{"compound": "clean tungsten (110) surface", "system": "inhibitor layer of butanethiol (bound by BuSH → C4H9* + S* + ½ H2), supercell area of 1.48 nm²", "method": "optB88-vdW//r2SCAN+rVV10", "remark": "r2SCAN+rVV10 missed its lab check on layers' densities and losses; its electronic state is in doubt; the first product reacted further; this form may be reached only by further steps", "reaction energy per added molecule (from 2.7 to 3.4 per nm²) [eV]": -2.50}
{"compound": "clean copper (111) surface", "system": "inhibitor layer of trimethoxy(propyl)silane (bound by Si(nPr)(OMe)3 → SiC6H15O3* + ½ H2), supercell area of 1.48 nm²", "method": "RPBE//r2SCAN+rVV10", "remark": "r2SCAN+rVV10 missed its lab check on layers' densities and losses; the full layer is bonded otherwise than a lone molecule; the full layer is unfavourable at 200 °C and 100 Pa; this layer may not form", "reaction energy per added molecule (from 1.3 to 2 per nm²) [eV]": 2.82, "reaction energy per added molecule (from 2 to 2.7 per nm²) [eV]": 4.76}